Simulation summary

* CaIn4Ga2 (Cmmm): r2SCAN E_form -0.18 eV/atom
* ordered HfIn0.5Al0.5 (P4/mmm): r2SCAN E_form -0.30 eV/atom
* Cr23C6-type Fe23B6 (Fm-3m): r2SCAN E_form -0.12 eV/atom
* Co1 Ir5 Rh4 (P4/mmm): r2SCAN E_form 0.00 eV/atom
* La8 Ni1 Rh5 (I-4): r2SCAN E_form -0.66 eV/atom
* Cl6 In4 V1 (P4/mnc): r2SCAN+U+rVV10 E_form -1.12 eV/atom
* Pd1 Sn1 Te1 (P2_13): r2SCAN E_form -0.42 eV/atom
* F8 Na3 Nb1 (C2/c): r2SCAN E_form -3.26 eV/atom
* C11H8BrN3O (P-1): r2SCAN+rVV10 E_form -0.06 eV/atom
* Br4 Ga1 In1 K2 (P2/m): r2SCAN+rVV10 E_form -1.26 eV/atom
* Al1 Pd12 Sn3 (P4/mmm): r2SCAN E_form -0.52 eV/atom
* Mn1 O6 Te1 Ti1 (P-31c): r2SCAN+U E_form -2.10 eV/atom
* As1 P1 Sc3 (Pmmn): r2SCAN E_form -1.31 eV/atom
* Al6 Mg1 Rh5 (Immm): r2SCAN E_form -0.94 eV/atom
* Na2 Te6 U1 Y2 (C2/m): r2SCAN+rVV10 E_form -1.39 eV/atom
* Al2 Ba3 Bi4 (C2/c): r2SCAN+rVV10 E_form -0.76 eV/atom